Simulation summary

La5Zn3 [P4/mmm, no. 123], neutral interstitial hydrogen (H(i)), supercell of 32 atoms
functional: PBEsol
density of states within about 0.4 eV of the Fermi level: 0.998 states/eV per atom

Sc4SnN2S [P-6m2]
functional: SCAN
density of states within about 0.4 eV of the Fermi level: 0.336 states/eV per atom

NbMo3S2Se6 [P3m1, no. 156], neutral vacancy on the molybdenum sublattice (V(Mo)) (site 3 of 3), supercell of 36 atoms
functional: GFN1-xTB (tight binding)
remark: doubtful: it relaxed to a cell whose proportions differ from the given one's by over 8%
density of states within about 0.4 eV of the Fermi level: 0.607 states/eV per atom

Mo4Ge3Si5 [P4mm, no. 99]
functional: LDA
density of states within about 0.4 eV of the Fermi level: 0.172 states/eV per atom

MoPt2-type WPt2, substitutional calcium on the platinum site (Ca(Pt)), dopant: Ca, 25%
functional: HSE06
density of states within about 0.4 eV of the Fermi level: 0.511 states/eV per atom

Ta4W3 [R-3m, no. 166], substitutional niobium on the tantalum site (Nb(Ta)) (next to 5 Ta and 3 W), 1 out of 16
functional: mBEEF
density of states within about 0.4 eV of the Fermi level: 0.842 states/eV per atom

V5Ga3 [I-4m2, no. 119], neutral vacancy on the gallium sublattice (v(Ga)) (next to 2 Ga and 10 V), supercell of 32 atoms
functional: PBEsol
density of states within about 0.4 eV of the Fermi level: 0.847 states/eV per atom

Zr2N2Te [P63/mmc, no. 194], substitutional chlorine on the tellurium site (Cl(Te)), 1 out of 6
functional: r2SCAN+rVV10
density of states within about 0.4 eV of the Fermi level: 0.097 states/eV per atom